Simulation summary

revTPSS gives CsRbSnI₂Br₄ (space group I4̄m2) an enthalpy of mixing ΔH_mix from the F4̄3m end members CsRbSnI₆ and CsRbSnBr₆ of 6.091 meV atom⁻¹.